Crystal  Symmetry  Functional  Main component V_zz of the EFG tensor at K [×10²¹ V/m²]  Asymmetry parameter of the electric field gradient at K  abs(C_Q) for K [MHz]  Highest zero-field quadrupole resonance frequency of the K nuclei [MHz]  Main component V_zz of the EFG tensor at In [×10²¹ V/m²]  Asymmetry parameter of the electric field gradient at In
K2PtIn2O6  #12  r²SCAN  -4.18  0.03  6.10  3.05  9.63  0.04